Simulation summary

Compound & Theory & Remark & ΔE_sub (As from AsH3(g) − 3/2 H2(g), Cu to Cu(s)) [eV] \\
\hline
As substituting for one Cu atom at a depth of 3.7 Å in Cu(110) & rev-vdW-DF2 & this method missed its lab check on pure metals & -0.50 \\